Calculated properties

* rhombohedral Hg6BeS2Se5 (space group R3m, rhombohedral): r²SCAN calculated energy band gap 0.00 eV
* tetragonal CaCu2SiSe4 (space group I-42m, tetragonal), on the lattice of CaCu2SiS4: evGW0@r2SCAN (remark: doubtful: the k-mesh, or the interpolation on it, may be too coarse) calculated energy band gap 1.95 eV
* cubic ScCu4Zn (space group F-43m, cubic): HSE calculated energy band gap 0.00 eV
* monoclinic Ag2CdSnS3Se (space group Cm, monoclinic): r2SCAN+D3(BJ) calculated energy band gap 0.53 eV
* orthorhombic Zr2Ni2Sn (space group Cmmm, orthorhombic), -0.75% biaxial strain in the (010) plane: GGA-PBEsol calculated energy band gap 0.00 eV
* rock-salt lanthanum monoxide (space group Fm-3m, cubic), +3% biaxial strain in the (001) plane: HSE calculated energy band gap 0.00 eV; vs experiment: unstrained LaO (NaCl type, Fm-3m): band gap = 0 eV (metallic, no gap)
* AuCdI3 (space group C2/m): HSE06+D3(BJ) calculated energy band gap 2.11 eV
* RaCd2Sb2 (space group P-3m1), on the lattice of RaCd2As2: SCAN calculated energy band gap 0.31 eV
* Ga7N5As2 (space group R3m): HSE calculated energy band gap 0.00 eV
* monoclinic BiSbSeTe2 (space group P2/m, monoclinic): HSE12 calculated energy band gap 0.64 eV
* stannite copper zinc germanium sulfide (space group I-42m, tetragonal), -1.5% biaxial strain in the (001) plane, other dimensions held: M05-2X calculated energy band gap 4.60 eV; vs experiment: unstrained Cu2ZnGeS4 (stannite, I-42m): band gap = 2.25 eV (300 K, direct)
* Ru5Al (space group P-62m): GGA-PBEsol calculated energy band gap 0.00 eV